Formula, Case, Method, Remark, ⁴³Ca quadrupolar coupling constant CQ [MHz], Spin-up minus spin-down electron count in the atom's Voronoi cell [electrons]
wurtzite AlN, "(Ca(Al) + Ca(Al)) complex, charge +1, spin 3/2, about C1 symmetry, nucleus: Ca with 5 N at 2.16 to 2.73 Å, part of the defect, 2.28 Å from the atom with the most spin", PBEsol on HSE06 geometries, the ground state is unsure, 3.28, 0.065